First-principles data

formula	space group	case	method	result	measured
C40 TaSi2	P6222	(11-20) surface, 8.7 Å film	DFT (PBEsol)	electron work function 4.23 eV	TaSi2 (P6222): work function = 4.71 eV (298 K)
tungsten digermanide (WGe₂)	I4/mmm	(001) surface, 8.3 Å film	revPBE	electron work function 4.41 eV	-
lithium antimonide (Li₃Sb)	Fm-3m	neutral antimony vacancy, 32-atom cell	HSEsol	largest local spin magnetic moment μ_spin 0.009 μB	-
rutile germanium dioxide(100) surface	P4₂/mnm	8.8 Å film	DFT (PBEsol)	electron affinity 6.31 eV	-
CsNC	Amm2	(010) surface, 14.4 Å film	HSE06 hybrid DFT	calculated lowest direct band-gap energy E_dir 6.260 eV	-
Na₅LiC₆	Imm2	-	r2SCAN meta-GGA	electron effective mass 0.79 mₑ	-
In₈Al₂P₆SbAs₃	Pm	-	DFT-LDA	calculated density 4.902 g/cm^3; mean nearest-neighbour (NN) spacing 2.514 angstrom; unit-cell edge length a 7.204 angstrom; b-axis length 4.152 angstrom; unit-cell edge length c 17.21 angstrom; lattice parameter β (conventional cell) 98.02 deg	-
TiTaC2	R-3m	-	PET-OMAD-S (machine-learned potential)	volume 10.4 Å³/atom	-